Calculated properties

Q: What does DFT (r2SCAN) give for the (10-12) surface of Ba2PdPt (P-3m1)?
A: The work function is 2.39 eV.

Task: estimate the DFT (r2SCAN) result for the (031) face of Sc-Ni compound Sc3Ni (Pnma) (nonmagnetic calculation).
Answer: work function 3.60 eV